DFT results

compound; space group; system; method; remark; ideal shear strength (first peak of the true stress) [GPa]; ratio of the ideal strength to the shear modulus
HfO2; P21/c; baddeleyite structure, axes a < b < c, β = 100°, in shear on (110) along [00-1], other stresses relaxed; r²SCAN; this method missed its lab check; 8.65; 0.094